DFT results

Crystal & Space group & Method & Result \\
\hline
orthorhombic Cs$_4$Ta$_2$S$_{11}$ & Pca2$_1$ & r²SCAN+rVV10 & effective electron mass in the c direction 1.4 m₀; m$_e$* along b 3.4 m₀; electron effective mass along a 6.1 m₀ \\
orthorhombic ScMg$_3$Pt$_3$ & Cmmm & r²SCAN & unscreened Drude plasma energy 4.47 eV; minimum unscreened plasma energy over polarizations 3.31 eV; lowest-energy plasmon 8.94 eV; LSPR quality factor −ε′/ε″ (λ = 633 nm) 0.66; α$_s$ (opaque sample) 35 %; visible light transmittance of a 10 nm film 36 % \\